Computed values

[r2SCAN+rVV10] Ni2MoSe5 [P312]: heat of formation = -0.4 eV/atom
[r2SCAN] BaMnO2 [I-42d], (110) surface: IP = 2.2 eV
[r2SCAN] (111)-oriented B6GaMn22 surface [No. 216]: surface formation energy = 1.9 J/m2
[HSE06] AgBO2 [No. 119]: calculated band-gap energy = 3.0 eV
[HSE06] CuLa4Mn3O4P3Te [No. 129]: calculated band-gap energy = 1.3 eV
[r2SCAN] AsCdHgK4P [No. 160]: mass density = 3.55 g/cm^3, energy above the convex hull of competing phases = 47 meV per atom, cohesion energy = 1.84 eV/atom
[r2SCAN+rVV10] (11-20)-oriented AsNOTh2 surface [No. 156]: surface formation energy = 1.4 J/m2
[r2SCAN+U] CaCrO2 [No. 123]: shear modulus μ = 84 GPa, modulus of elasticity in tension = 207 GPa